Computed values

Formula; Case; Theory; Remark; Result
amorphous mixed oxide of indium, gallium and zinc in the atomic proportions 1:3:2; Ga atom (bonded to 4 O at 1.84 to 1.85 Å), defect-free, quenched sample 7; LAK on r²SCAN geometries; "such values missed their lab check; a learned potential made the glass"; ⁷¹Ga C_Q 9.0 MHz
amorphous mixed oxide of indium, gallium and zinc in the atomic proportions 1:1:2; "Ga atom (neighbours O at 1.84, 1.87 and 1.88 Å; H at 1.56 Å; nearest metal Zn at 2.94 Å; 1.56 Å from the defect) at interstitial H (charge -1; as H on metal; nearest metals Ga at 1.6 Å, Ga at 2.4 Å, In at 2.4 Å, Zn at 2.5 Å and Zn at 3.2 Å)"; HSE06 on r²SCAN geometries; "such values missed their lab check; a learned potential made the glass; usually not the lowest form at this charge"; "⁷¹Ga C_Q -20.0 MHz; electric field gradient asymmetry parameter 0.52"
a-InGaO (In:Ga = 1:5); Ga atom (bonded to 5 O at 1.81 to 2.22 Å), defect-free, quenched sample 2; HSE06 on r²SCAN geometries; "such values missed their lab check; a learned potential made the glass"; ⁷¹Ga C_Q 26.4 MHz
amorphous In-Ga-Zn oxide (In:Ga:Zn = 2:1:1); Ga atom (bonded to 4 O at 1.82 to 1.87 Å), defect-free, quenched sample 4; HSE06 on r²SCAN geometries; "such values missed their lab check; a learned potential made the glass"; ⁷¹Ga C_Q 9.8 MHz
amorphous phase of InGaZnO4 (270 K/ps quench); Ga atom (bonded to 4 O at 1.82 to 1.91 Å), defect-free, quenched sample 1; DFT (r2SCAN); "such values missed their lab check; a learned potential made the glass"; "⁷¹Ga C_Q 18.4 MHz; electric field gradient asymmetry parameter 0.43"
a-GaZnO (Ga:Zn = 5:1); "Ga atom (with a share of the trapped electrons; neighbours O at 1.87, 1.90 and 1.92 Å; nearest metal Ga at 2.47 Å; 3.35 Å from the defect) at interstitial H (charge -1; as a hydroxyl; nearest metals Ga at 2.4 Å, Ga at 2.4 Å, Zn at 2.9 Å, Ga at 2.9 Å and Ga at 3.3 Å)"; LAK on r²SCAN geometries; "such values missed their lab check; a learned potential made the glass; metals trap two of the electrons, and in HSE06 such forms are almost never as stable as charge +1"; "⁷¹Ga C_Q 27.7 MHz; electric field gradient asymmetry parameter 0.40"
amorphous In-Ga-Zn oxide (In:Ga:Zn = 1:2:1); "Ga atom (bonded to 5 O; 3.94 Å from the defect) at interstitial H (charge -1; as H on metal; nearest metals Zn at 1.7 Å, In at 2.0 Å, In at 2.6 Å, Zn at 3.0 Å and Ga at 3.1 Å)"; LAK on r²SCAN geometries; "such values missed their lab check; a learned potential made the glass; usually not the lowest form at this charge"; ⁷¹Ga C_Q -24.8 MHz
a-InGaO (In:Ga = 1:2); "Ga atom (bonded to 5 O; to 6 O without the defect; 2.25 Å from the defect) at an O vacancy (charge +2; the missing O was bonded to 4 Ga; nearest metals Ga at 2.1 Å, Ga at 2.1 Å, Ga at 2.1 Å, Ga at 2.2 Å and Ga at 3.3 Å)"; LAK on r²SCAN geometries; "such values missed their lab check; a learned potential made the glass"; ⁷¹Ga C_Q -12.2 MHz
a-InGaO (In:Ga = 2:1); "Ga atom (bonded to 4 O; 3.10 Å from the defect) at an O vacancy holding one H (charge +1; as H on metal; the missing O was bonded to 2 In and 1 Ga; nearest metals In at 1.9 Å, In at 2.1 Å, Ga at 2.6 Å, Ga at 3.1 Å and Ga at 3.3 Å)"; LAK on r²SCAN geometries; "such values missed their lab check; a learned potential made the glass"; ⁷¹Ga C_Q 20.7 MHz
amorphous mixed oxide of indium, gallium and zinc in the atomic proportions 4:1:1; "Ga atom (bonded to 4 O; 3.08 Å from the defect) at interstitial H (charge -1; as a hydroxyl; nearest metals Zn at 2.5 Å, In at 2.8 Å, In at 2.8 Å, Ga at 3.0 Å and Ga at 3.1 Å)"; DFT (r2SCAN); "such values missed their lab check; a learned potential made the glass; it may ionize in a larger cell; metals trap two of the electrons, and in HSE06 such forms are almost never as stable as charge +1"; "⁷¹Ga C_Q -14.6 MHz; electric field gradient asymmetry parameter 0.52"
amorphous mixed oxide of indium, gallium and zinc in the atomic proportions 4:2:3; Ga atom (bonded to 5 O at 1.86 to 2.14 Å), defect-free, quenched sample 3; DFT (r2SCAN); "such values missed their lab check; a learned potential made the glass"; "⁷¹Ga C_Q -18.2 MHz; electric field gradient asymmetry parameter 0.52"
amorphous In-Ga-Zn oxide (In:Ga:Zn = 2:1:2); "Ga atom (bonded to 4 O; 3.39 Å from the defect) at an O vacancy holding one H (charge -1; as H on metal; the missing O was bonded to 3 In and 1 Ga; nearest metals Ga at 1.6 Å, In at 2.2 Å, In at 2.4 Å, In at 2.5 Å and Ga at 3.4 Å)"; LAK on r²SCAN geometries; "such values missed their lab check; a learned potential made the glass; the structure isn't a minimum in HSE06; it may ionize in a larger cell; metals trap two of the electrons, and in HSE06 such forms are almost never as stable as charge +1; the sign means little, as η is near 1"; ⁷¹Ga C_Q -16.9 MHz
a-GaZnO (Ga:Zn = 1:2); "Ga atom (bonded to 4 O; 3.76 Å from the defect) at an O vacancy (charge +2; the missing O was bonded to 1 Ga and 2 Zn; nearest metals Zn at 2.1 Å, Ga at 2.5 Å, Zn at 2.5 Å, Ga at 2.6 Å and Ga at 3.7 Å)"; LAK on r²SCAN geometries; "such values missed their lab check; a learned potential made the glass"; ⁷¹Ga C_Q 8.6 MHz
amorphous mixed oxide of indium, gallium and zinc in the atomic proportions 2:2:1; Ga atom (bonded to 4 O at 1.79 to 1.88 Å), defect-free, quenched sample 4; LAK on r²SCAN geometries; "such values missed their lab check; a learned potential made the glass; the sign means little, as η is near 1"; ⁷¹Ga C_Q -16.6 MHz
Ga2O3 (amorphous); "Ga atom (bonded to 4 O; 3.93 Å from the defect) at an O vacancy holding one H (charge -1; as H on metal; the missing O was bonded to 4 Ga; nearest metals Ga at 1.9 Å, Ga at 2.1 Å, Ga at 2.2 Å, Ga at 2.3 Å and Ga at 3.2 Å)"; HSE06 on r²SCAN geometries; "such values missed their lab check; a learned potential made the glass; metals trap two of the electrons, and in HSE06 such forms are almost never as stable as charge +1"; ⁷¹Ga C_Q 12.8 MHz
amorphous In-Ga-Zn oxide (In:Ga:Zn = 1:3:6); Ga atom (bonded to 4 O at 1.79 to 1.89 Å), defect-free, quenched sample 2; DFT (r2SCAN); "such values missed their lab check; a learned potential made the glass"; "⁷¹Ga C_Q 20.3 MHz; electric field gradient asymmetry parameter 0.88"
a-GaZnO (Ga:Zn = 2:1); "Ga atom (neighbours O at 1.85, 1.87 and 1.92 Å; H at 1.58 Å; nearest metal Zn at 2.81 Å; 1.58 Å from the defect) at an O vacancy holding one H (charge +1; as H on metal; the missing O was bonded to 2 Ga and 1 Zn; nearest metals Ga at 1.8 Å, Zn at 2.2 Å, Ga at 2.8 Å, Ga at 3.1 Å and Ga at 3.3 Å)"; HSE06 on r²SCAN geometries; "such values missed their lab check; a learned potential made the glass"; "⁷¹Ga C_Q 19.9 MHz; electric field gradient asymmetry parameter 0.73"
a-InGaO (In:Ga = 1:1); "Ga atom (with a share of the trapped electrons; neighbours O at 1.88, 1.88 and 1.88 Å; nearest metal In at 2.97 Å; 1.67 Å from the defect) at an O vacancy (charge 0; the missing O was bonded to 2 In and 1 Ga; nearest metals Ga at 1.7 Å, In at 1.9 Å, In at 2.0 Å, Ga at 3.7 Å and In at 3.7 Å)"; DFT (r2SCAN); "such values missed their lab check; a learned potential made the glass; the structure isn't a minimum in HSE06"; "⁷¹Ga C_Q 12.8 MHz; electric field gradient asymmetry parameter 0.52"
amorphous mixed oxide of indium, gallium and zinc in the atomic proportions 1:4:1; "Ga atom (bonded to 4 O; 3.36 Å from the defect) at interstitial H (charge -1; as H on metal; nearest metals Ga at 1.6 Å, Ga at 2.5 Å, In at 2.7 Å, Ga at 2.9 Å and Ga at 3.4 Å)"; DFT (r2SCAN); "such values missed their lab check; a learned potential made the glass; usually not the lowest form at this charge"; "⁷¹Ga C_Q -14.5 MHz; electric field gradient asymmetry parameter 0.58"
a-GaZnO (Ga:Zn = 1:1); "Ga atom (bonded to 4 O; 3.11 Å from the defect) at an O vacancy holding one H (charge +1; as H on metal; the missing O was bonded to 2 Ga and 1 Zn; nearest metals Zn at 1.9 Å, Ga at 2.1 Å, Ga at 2.2 Å, Ga at 3.2 Å and Zn at 3.2 Å)"; LAK on r²SCAN geometries; "such values missed their lab check; a learned potential made the glass"; ⁷¹Ga C_Q 18.1 MHz
amorphous mixed oxide of indium, gallium and zinc in the atomic proportions 2:3:1; Ga atom (bonded to 4 O at 1.84 to 1.87 Å), defect-free, quenched sample 2; HSE06 on r²SCAN geometries; "such values missed their lab check; a learned potential made the glass; the sign means little, as η is near 1"; ⁷¹Ga C_Q -11.2 MHz
a-InGaO (In:Ga = 3:1); "Ga atom (bonded to 4 O; 3.82 Å from the defect) at an O vacancy holding one H (charge -1; as H on metal; the missing O was bonded to 4 In; nearest metals Ga at 1.6 Å, In at 2.2 Å, In at 2.3 Å, In at 2.6 Å and In at 3.7 Å)"; DFT (r2SCAN); "such values missed their lab check; a learned potential made the glass; it may ionize in a larger cell; metals trap two of the electrons, and in HSE06 such forms are almost never as stable as charge +1"; "⁷¹Ga C_Q 25.1 MHz; electric field gradient asymmetry parameter 0.47"